Simulation summary

gaseous La(NH2)(NMe2) (name: amido(dimethylamido)lanthanum) was studied in ωB97M-V//ωB97X-D3(BJ) (remark: not checked against measurements), where its AIE equals 4.62 eV.